Computed values

optB88-vdW run on Ba3HfTi2O9 (Cmm2), neutral O vacancy (next to 1 Hf and 1 Ti), 30-atom cell (remark: doubtful: the moment doesn't fit the electron count, so bands are partly filled on this k-mesh) finished: net spin moment of the cell = 1.047 μB, largest spin moment on one atom = 0.303 μB
AM05 run on HfO8Si2Zr (I-4m2), Al-on-Si substitution (site 2 of 2), 1 out of 6 (remark: doubtful) finished: net spin moment of the cell = 0.399 μB, largest spin moment on one atom = 0.042 μB
PBE run on ClFeP (Pmn21), S-on-Cl substitution, 25% S-doped finished: net spin moment of the cell = 1 μB, largest spin moment on one atom = 0.579 μB
PBEsol run on HfSiC2 (R3m), neutral Si vacancy, 28-atom cell (remark: doubtful: the moment doesn't fit the electron count, so bands are partly filled on this k-mesh) finished: net spin moment of the cell = 0.628 μB, largest spin moment on one atom = 0.083 μB
LAK run on GeMgO4Zn (Imma), neutral Ge vacancy, periodic cell with 28 atoms finished: net spin moment of the cell = 4 μB, largest spin moment on one atom = 0.417 μB
PBE+D3(BJ) run on B3 OZn, neutral Zn vacancy, periodic cell with 32 atoms (remark: doubtful: the moment doesn't fit the electron count, so bands are partly filled on this k-mesh) finished: net spin moment of the cell = 1.75 μB, largest spin moment on one atom = 0.244 μB
LDA run on willemite-II N4Si3 (I-43d), neutral Li in an interstitial position, periodic cell with 28 atoms (remark: doubtful) finished: net spin moment of the cell = 0.024 μB, largest spin moment on one atom = 0.000 μB
PW91 run on In2PN (P-4m2), Ge substituting for P, 1 in 8 (remark: doubtful) finished: net spin moment of the cell = 0.185 μB, largest spin moment on one atom = 0.051 μB
PBEsol run on Cd2SSe (P3m1), As-on-Se substitution (site 1 of 3), 1 out of 9 (remark: doubtful: the moment doesn't fit the electron count, so bands are partly filled on this k-mesh) finished: net spin moment of the cell = 0.556 μB, largest spin moment on one atom = 0.121 μB
PBEsol run on cubic F3MgRb, neutral Rb vacancy, periodic cell with 40 atoms (remark: doubtful) finished: net spin moment of the cell = 0.177 μB, largest spin moment on one atom = 0.008 μB
LAK run on Li2NbO6Ta (R3), neutral Ta vacancy, periodic cell with 40 atoms finished: net spin moment of the cell = 5 μB, largest spin moment on one atom = 0.903 μB
PBEsol run on Na2PdC2 (P-3m1), B substituting for C, under -1.2% of biaxial strain in the (0001) plane (on the ordered crystal's own axes), 8.33% B finished: net spin moment of the cell = 1 μB, largest spin moment on one atom = 0.204 μB